PBEsol on HSE06 geometries predicts that Zr on Hf's site next to interstitial Cu in monoclinic HfO2 (space group P21/c) (charge +2, spin 1/2, about C1 symmetry, nucleus: O with 1 Cu at 1.91 Å, 2 Hf at 2.15 to 2.18 Å and 1 Zr at 2.23 Å, 1.91 Å from the atom with the most spin) (remark: the sign means little, as η is near 1) has a ¹⁷O quadrupole coupling constant of -3.66 MHz. r²SCAN on HSE06 geometries gives Mn at the Hf position in HfSiO4 (space group I41/amd) (charge 0, spin 3/2, about C2v symmetry, nucleus: O with 1 Si at 1.60 Å and 1 Hf at 2.00 Å, 2.81 Å from the atom with the most spin, mean of 2 alike) a ¹⁷O quadrupole coupling constant of -3.28 MHz and a spin density integrated over the atom's Voronoi cell of 0.016 electrons. r²SCAN on HSE06 geometries predicts that Mg at the Al position paired with Mg at the Al position in alpha-Al2O3 (space group R-3c) (charge -1, spin 1/2, about C1 symmetry, nucleus: O with 4 Al at 1.87 to 2.02 Å, 2.51 Å from the atom with the most spin) (remark: the sign means little, as η is near 1) has a ¹⁷O quadrupole coupling constant of -0.91 MHz. r²SCAN on HSE06 geometries predicts that Al at the La position paired with interstitial O in hexagonal La2O3 (charge +1, spin 1/2, about C1 symmetry, nucleus: O with 1 Al at 1.83 Å and 3 La at 2.49 to 2.58 Å, 2.4 Å from the atom with the most spin) has a ¹⁷O quadrupole coupling constant of -1.51 MHz and a spin density integrated over the atom's Voronoi cell of 0.137 electrons. r²SCAN on HSE06 geometries gives Ge at the Zr position paired with an O vacancy in monoclinic ZrO2 (space group P21/c) (charge -1, spin 1/2, on the O site with 3 Zr at a mean 2.09 Å, about C1 symmetry, nucleus: O with 3 Zr at 2.07 to 2.13 Å, 2.69 Å from the atom with the most spin) a ¹⁷O quadrupole coupling constant of 0.83 MHz and a spin density integrated over the atom's Voronoi cell of 0.031 electrons. r²SCAN on HSE06 geometries gives B at the Si position paired with interstitial Na in low quartz (SiO2) (charge -1, spin 1/2, about C1 symmetry, nucleus: O with 2 Si at 1.60 to 1.66 Å, 1.66 Å from the atom with the most spin) (remark: this charge is never the stable one) a ¹⁷O quadrupole coupling constant of -5.50 MHz and a spin density integrated over the atom's Voronoi cell of 0.025 electrons. r²SCAN on HSE06 geometries gives Ti at the Mg position paired with a Mg vacancy in MgO (charge -1, spin 1/2, about Cs symmetry, nucleus: O with 5 Mg at 2.10 to 2.13 Å and 1 Ti at 2.17 Å, 2.17 Å from the atom with the most spin) a ¹⁷O quadrupole coupling constant of -0.72 MHz and a spin density integrated over the atom's Voronoi cell of 0.018 electrons. r²SCAN on HSE06 geometries gives La at the Zr position paired with an O vacancy in ZrSiO4 (space group I41/amd) (charge -2, spin 1/2, about Cs symmetry, nucleus: O with 1 Si at 1.60 Å, 1 Zr at 2.15 Å and 1 La at 2.39 Å, 2.15 Å from the atom with the most spin) a ¹⁷O quadrupole coupling constant of -3.34 MHz and a spin density integrated over the atom's Voronoi cell of 0.043 electrons. r²SCAN on HSE06 geometries predicts that Co on Ti's site in anatase TiO2 (space group I41/amd) (charge 0, spin 1/2, about C2v symmetry, nucleus: O with 1 Co at 1.77 Å and 2 Ti at 2.00 Å, 1.77 Å from the atom with the most spin) (remark: a lower, rearranged state exists) has a ¹⁷O quadrupole coupling constant of -3.69 MHz and a spin density integrated over the atom's Voronoi cell of 0.179 electrons. DD-PBE0 on HSE06 geometries gives Cr at the Hf position in ordered Hf0.5Zr0.5O2 (space group Pc) (polar orthorhombic phase, Hf and Zr in alternate (001) planes, charge -2, spin 2, about C1 symmetry, nucleus: O with 2 Zr at 2.06 to 2.18 Å and 1 Hf at 2.11 Å, 2.5 Å from the atom with the most spin) (remark: the sign means little, as η is near 1) a ¹⁷O quadrupole coupling constant of 1.47 MHz. r²SCAN on HSE06 geometries gives Li at the Ga position paired with an O vacancy in beta-Ga2O3 (space group C2/m) (charge -1, spin 1/2, on the O site with 3 Ga at a mean 1.91 Å and the Ga site with 6 O at a mean 2.00 Å, about C1 symmetry, nucleus: O with 3 Ga at 1.84 to 1.95 Å, 3.53 Å from the atom with the most spin) (remark: this charge is never the stable one) a ¹⁷O quadrupole coupling constant of 5.68 MHz and a spin density integrated over the atom's Voronoi cell of 0.018 electrons. PBEsol on HSE06 geometries gives Cr at the In position in bixbyite In2O3 (space group Ia-3) (charge +2, spin 1/2, on the In site with 6 O at a mean 2.19 Å, about C2 symmetry, nucleus: O with 1 Cr at 1.82 Å and 3 In at 2.32 to 2.36 Å, 1.82 Å from the atom with the most spin, mean of 2 alike) (remark: the sign means little, as η is near 1) a ¹⁷O quadrupole coupling constant of 3.01 MHz.